DFT results

1. In5P2As3 [R3m], (11-20) surface, 6.4 Å film: DFT-PBEsol ionisation energy 5.02 eV
2. ordered Sn0.5Si0.5O2 [No. 20], (110) facet, 15.8 Å film: HSE06@PBE ionisation energy 9.63 eV
3. ordered ZnSe0.6Te0.4 [No. 44], (100) facet, 8.2 Å film: DFT-PBEsol ionisation energy 5.48 eV
4. As1 Sc1 Se1 Te2, 2D slab: DFT-PBE (remark: doubtful) ionisation energy 5.65 eV
5. Al2 In1 N3, film, in (11-20) orientation,, about 10 Å thick (on the ordered crystal's own axes), with Y for the outermost In: DFT-r2SCAN ionisation energy 4.07 eV
6. Cd2I3Cl [R-3m], sheet, 1 layer: r2SCAN+D3(BJ) ionisation energy 6.63 eV
7. γ-InSe [No. 160], 2D slab, 1 layer: PBEsol+D3(BJ) ionisation energy 5.82 eV
8. ordered LiTa0.5Nb0.5O3 [No. 38], (010) facet, 13.3 Å film: DFT-PBE ionisation energy 7.63 eV
9. Al1 As1 Ca1 [No. 156], (11-20) facet, 9.9 Å film: PBE+D3(BJ) ionisation energy 3.67 eV
10. ordered Ga0.5Al0.5N [No. 115], (100) facet, 4.7 Å film: DFT-PBEsol ionisation energy 5.39 eV
11. Al1 Ga1 In1 Sb3 [No. 8], (010) facet, 6.6 Å film: DFT-r2SCAN ionisation energy 4.89 eV
12. O3 Sc1 Y1 [No. 161], (11-20) facet, 5.5 Å film: DFT (LDA) ionisation energy 6.32 eV
13. Nb1 O5 Ta1 [No. 11], (010) facet, 5.7 Å film: r2SCAN+D3(BJ)-ATM ionisation energy 6.48 eV
14. wurtzite InSb, (11-20) facet, 7.0 Å film: DFT-PBE ionisation energy 4.91 eV [measured: InSb (F-43m): ionisation energy 4.8 eV (photoemission threshold)]
15. NaCl-type BaSe, (001) facet, 6.6 Å film: PBEsol+SOC ionisation energy 4.06 eV [measured: BaSe (cubic, Fm-3m): ionisation energy 4.7 eV (298 K, photoelectric threshold)]
16. Mg5ZnO6 [C2/m], (100) surface, 9.0 Å film: PW91 ionisation energy 4.21 eV